Simulation summary

With optB88-vdW, we obtain for TaBiBr8 (space group P2/m, no. 10) (remark: without LO-TO splitting) an ω_max(Γ) of 243 1/cm.

Calculations on PbGeTi2O6 (space group I4mm, no. 107) (-2% isotropic strain within the (001) plane) with PET-OMat-S (machine-learned potential) yield a strain energy per atom of 6.340 meV atom⁻¹ and an average in-plane normal stress (+ tensile, − compressive) of -3.731 GPa.